Within r2SCAN meta-GGA, tetragonal RhCo (100) (I41/amd) (slab thickness = 7.2 Å) is found to have an electronic density of states near the Fermi level (within about 0.2 eV) of 0.858 states/eV per atom, a spin polarization near EF of -46.61 % and a largest local spin magnetic moment μ_spin of 2.218 μB.
trigonal ordered AlP0.25As0.75 (11-20) (P3m1) (slab thickness = 6.0 Å) was studied in PET-OMat-S (machine-learned potential), where its surface formation energy equals 0.70 J m-2.